First-principles data

Compound & Symmetry & Functional & Remark & Highest optical phonon frequency at Γ [cm-1] \\
\hline
Ga5 Mn2 Ti1 & I4/mmm & PET-OMat-S (machine-learned potential) & without LO-TO splitting & 252 \\
MgSnN2 & R-3m & HSE06 hybrid DFT & without LO-TO splitting & 626 \\